reaction Ru(hfac)2(CO)2* → Ru(hfac)2(CO)* + CO* on Ru(0001) precovered with 15.7 Zn per nm², 1.59 nm² cell, hfac: hexafluoroacetylacetonate by harmonic transition-state theory on rev-vdW-DF2 (remark: this method missed its lab check on clean surfaces' barriers; may be too fast, as any rise to the separated fragments isn't counted) → log10 of the forward rate coefficient in s⁻¹ at 200 °C -5.5, log10 of the forward rate coefficient in s⁻¹ at 300 °C -2.2, log10 of the forward rate coefficient in s⁻¹ at 400 °C 0.0, log10 of the reaction probability per gas-surface collision at 300 °C -17.3